DFT results

Compound & Symmetry & Case & Theory & Mean initial-state estimate of the Te 3d5/2 binding energy [eV] & Range of the initial-state estimates of Te 3d5/2 over the sites [eV] \\
\hline
Be4B6O12Te & I-43m, No. 217 & element: Te & r2SCAN, initial state alone & 568.68 & 0.00 \\
LiGa2Te4 & P-3m1, No. 164 & element: Te & r2SCAN, initial state alone & 571.76 & 0.78 \\